{"formula": "bare α-Al2O3(0001)", "case": "ordered monolayer of the carboxylic acid C13H23F3O2 (R-COOH → RCOO* + H*, R = 12,12,12-trifluorododecyl, H* on a surface anion), 3.41 molecules per nm², 2 per cell", "xc": "rev-vdW-DF2", "gauche defect count of the molecular tails [per cell]": 0, "mean number of surface anchoring bonds [per molecule]": 1.5, "bond length ⟨r(O_mol–Al_surf)⟩ [Å]": 1.85}